| formula | system | theory | remark | vertical level above valence band of 4H-SiC (charge 0 to -1) [eV] | relaxation energy after the vertical transition (charge 0 to -1) [eV] | vertical level above valence band of 4H-SiC (charge -1 to 0) [eV] | relaxation energy after the vertical transition (charge -1 to 0) [eV] | mass-weighted displacement ΔQ between the charge states (0/-1) [amu^½ Å] |
|---|---|---|---|---|---|---|---|---|
| H_i near SiO2 on polar-face 4H-SiC (model 3) | 4.7 Å into the 4H-SiC from interface 2, the C face, (000-1), of 4H-SiC against SiO2, bonded to 1 C at charge +1, bonded to 3 Si at charge -1 | HSE06 | one site in one model; a metastable level; this method missed its lab check; includes rebonding | 2.07 | 0.76 | 0.65 | 0.66 | 3.4 |